Computed values

formula & space group & system & theory & remark & orbital magnetoresistance with the field perpendicular to the current (three-axis average, field × mean free path = 100 T nm) [%] & orbital magnetoresistance with the field perpendicular to the current (three-axis average, field × mean free path = 1000 T nm) [%] & ordinary (orbital) longitudinal magnetoresistance averaged over three axes at a field–mean-free-path product of 100 T nm [%] & ordinary (orbital) longitudinal magnetoresistance averaged over three axes at a field–mean-free-path product of 1000 T nm [%] \\
\hline
Sr2Au6Zn3 & R-3c & r2SCAN structure & LAK + Boltzmann transport with a constant mean free path & not checked against measurements & 6.9 & 120 & 3.9 & 51 \\
SnGaSr & P63/mmc & at the r2SCAN equilibrium geometry & r2SCAN + Boltzmann transport with a constant mean free path & not checked against measurements & 1.2 & 62 & 0.26 & 7.3 \\
Bi2CoHf6 & P-62m & at the r2SCAN equilibrium geometry & PBEsol + Boltzmann transport with a constant mean free path & not checked against measurements & 0.75 & 29 & 0.46 & 20 \\
Lu5Si3 & P63/mcm & at the r2SCAN equilibrium geometry & r2SCAN with spin–orbit coupling + Boltzmann transport with a constant mean free path & not checked against measurements & 2.1 & 45 & 0.73 & 12 \\
TlPd5As & P4/mmm & at the r2SCAN equilibrium geometry & PBEsol + Boltzmann transport with a constant mean free path & not checked against measurements & 1.5 & 45 & 0.34 & 10 \\
WC-type ZrTe & - & at the r2SCAN equilibrium geometry & LAK + Boltzmann transport with a constant mean free path & not checked against measurements; its Fermi surface is small, so slight doping could change this greatly & 2.8 & 130 & 0.57 & 6.1 \\
Ir2CaB2 & Fddd & crystal structure from r²SCAN, cell edges a, b, c in order of increasing length & r2SCAN with spin–orbit coupling + Boltzmann transport with a constant mean free path & not checked against measurements & 1.4 & 48 & 0.59 & 12 \\
CaCdSn & P-62m & r2SCAN structure & r2SCAN + Boltzmann transport with a constant mean free path & not checked against measurements & 3.8 & 140 & 1.2 & 21 \\
Y2Cu2In & P4/mbm & r2SCAN structure & r2SCAN + Boltzmann transport with a constant mean free path & not checked against measurements & 3.0 & 45 & 1.2 & 16 \\
Y5Si3C & P63/mcm & at the r2SCAN equilibrium geometry & HSE06 + Boltzmann transport with a constant mean free path & not checked against measurements & 2.8 & 72 & 1.5 & 26 \\
LaIrGe & I41md & r2SCAN structure & r2SCAN with spin–orbit coupling + Boltzmann transport with a constant mean free path & not checked against measurements & 1.4 & 37 & 0.52 & 8.7 \\
Ni6MgSi6 & P6/mmm & at the r2SCAN equilibrium geometry & PBEsol + Boltzmann transport with a constant mean free path & not checked against measurements & 2.2 & 54 & 1.1 & 21 \\
Zn2BaSi2 & I4/mmm & at the r2SCAN equilibrium geometry & LAK + Boltzmann transport with a constant mean free path & not checked against measurements & 3.6 & 71 & 2.0 & 24 \\
Zr2CS MAX phase & - & at the r2SCAN equilibrium geometry & LAK + Boltzmann transport with a constant mean free path & not checked against measurements & 3.1 & 100 & 1.3 & 24 \\
LiGe & I41/amd & at the r2SCAN equilibrium geometry & PBEsol + Boltzmann transport with a constant mean free path & not checked against measurements & 3.4 & 79 & 1.9 & 30 \\
Ga4Ba & I4/mmm & at the r2SCAN equilibrium geometry & LAK + Boltzmann transport with a constant mean free path & not checked against measurements & 4.9 & 73 & 3.0 & 30 \\
BiPbPd2 & Cmc21 & structure optimized with r2SCAN, axes chosen so that c > a > b & r2SCAN with spin–orbit coupling + Boltzmann transport with a constant mean free path & not checked against measurements & 3.6 & 59 & 1.5 & 20 \\
Ni2TiSn & Fm-3m & r2SCAN structure & r2SCAN with spin–orbit coupling + Boltzmann transport with a constant mean free path & not checked against measurements; the lattice has imaginary phonons at 295 K in one or more functionals & 0.52 & 35 & 0.12 & 2.5 \\
InAu2Lu2 & P4/mbm & at the r2SCAN equilibrium geometry & r2SCAN with spin–orbit coupling + Boltzmann transport with a constant mean free path & not checked against measurements & 2.9 & 60 & 1.6 & 23 \\
Pb4Pt & P4/nbm & at the r2SCAN equilibrium geometry & r2SCAN + Boltzmann transport with a constant mean free path & not checked against measurements & 5.5 & 100 & 2.9 & 33 \\
Hf2S & P63/mmc & at the r2SCAN equilibrium geometry & HSE06 + Boltzmann transport with a constant mean free path & not checked against measurements & 0.39 & 19 & 0.060 & 3.2 \\
Hf3AlN & Cmcm & r2SCAN structure, axes a < c < b & r2SCAN + Boltzmann transport with a constant mean free path & not checked against measurements & 1.8 & 52 & 0.73 & 17 \\
fcc La & Fm-3m & at the r2SCAN equilibrium geometry & HSE06 + Boltzmann transport with a constant mean free path & not checked against measurements; the structure isn't fully relaxed; the lattice has imaginary phonons at 295 K in one or more functionals & 1.1 & 34 & 0.72 & 17 \\
La2Te5 & Cmcm & relaxed using the r2SCAN functional, a the shortest axis and b the longest & LAK + Boltzmann transport with a constant mean free path & not checked against measurements; without dispersion, so weakly bound layers or chains may lie too far apart & 3.4 & 200 & 4.2 & 21 \\
Al4Pt4Ba3 & Cmcm & structure optimized with r2SCAN, axes chosen so that c > a > b & PBEsol + Boltzmann transport with a constant mean free path & not checked against measurements & 4.8 & 86 & 2.3 & 30 \\
Zr3Pd4 & R-3 & r2SCAN structure & r2SCAN with spin–orbit coupling + Boltzmann transport with a constant mean free path & not checked against measurements & 2.8 & 64 & 1.5 & 31 \\
AuCu3-type Tl3Y & Pm-3m & at the r2SCAN equilibrium geometry & r2SCAN with spin–orbit coupling + Boltzmann transport with a constant mean free path & not checked against measurements & 2.3 & 45 & 1.4 & 27 \\
6R-CaGe2 & R-3m & r2SCAN structure & PBEsol + Boltzmann transport with a constant mean free path & not checked against measurements & 2.0 & 88 & 0.70 & 18 \\
CdPt2Sr2 & Immm & crystal structure from r²SCAN, cell edges a, b, c in order of increasing length & HSE06 + Boltzmann transport with a constant mean free path & not checked against measurements & 0.92 & 29 & 0.46 & 12 \\
Re3B & Cmcm & r2SCAN structure, axes a < c < b & PBEsol + Boltzmann transport with a constant mean free path & not checked against measurements & 2.2 & 39 & 1.2 & 17 \\
AlScAg2 & Fm-3m & at the r2SCAN equilibrium geometry & PBEsol + Boltzmann transport with a constant mean free path & not checked against measurements & 0.84 & 43 & 0.32 & 6.1 \\
AlPt3 & Pm-3m & at the r2SCAN equilibrium geometry & r2SCAN + Boltzmann transport with a constant mean free path & not checked against measurements; the lattice has imaginary phonons at 295 K in one or more functionals & 0.65 & 30 & 0.46 & 21 \\